Compound  Symmetry  Case  Method  Remark  Result
VRu2Ni  P4/mmm  -  DFT (r2SCAN)  -  mean density of states in a window of roughly ±0.4 eV centred on EF 0.779 states/eV per atom
potassium gold selenide K3AuSe2  R-3c  Se(Au)×, 24-atom supercell, elemental reference states  r2SCAN+D3(BJ)  doubtful: it includes the strain energy of another functional's geometry  E_form 0.83 eV